Computed values

## Li₂PbNAs (space group P4/mmm, no. 123), under biaxial strain of -1% in the (001) plane
MACE-MPA-0 (machine-learned potential) results
atomic volume: 16 A^3/atom

## HgPb$_{4}$Rh (space group No. 97), uniaxially strained by -0.75% along [100]
PET-OMAD-S (machine-learned potential) results
atomic volume: 24 A^3/atom

## CsCl-type RuSi
PET-OMat-S (machine-learned potential) results
atomic volume: 13 A^3/atom

## CCoMgNi$_{2}$ (space group No. 123)
DFT (LDA) results
atomic volume: 10 A^3/atom

## Zr2V3W4Mo (space group Cmm2), +1% uniaxial strain along [010]
DFT-PBEsol results
atomic volume: 16 A^3/atom

## HgAl5 (space group P2/m)
DFT-PBE results
atomic volume: 18 A^3/atom

## N$_{8}$Si$_{3}$Zr$_{3}$ (space group No. 174)
DFT-PBE results
atomic volume: 14 A^3/atom

## ordered KCl$_{0.5}$Br$_{0.5}$ (space group No. 166)
DFT-PBE results
atomic volume: 35 A^3/atom

## SnGe13 (space group Cm), -3% biaxial strain in the (010) plane
SevenNet-l3i5 (machine-learned potential) results
atomic volume: 24 A^3/atom

## ordered Sn$_{0.25}$Si$_{0.25}$Ge$_{0.5}$ (space group No. 156)
DFT-PBEsol results
atomic volume: 25 A^3/atom

## ordered Sn$_{0.2}$Si$_{0.3}$Ge$_{0.5}$ (space group No. 160), uniaxially strained by +1.5% along [0001]
PET-OMAD-S (machine-learned potential) results
atomic volume: 24 A^3/atom

## ordered Hf$_{0.5}$Ti$_{0.5}$MoC$_{2}$ (space group No. 12), uniaxially strained by -2% along [010]
DFT (r2SCAN) results
atomic volume: 11 A^3/atom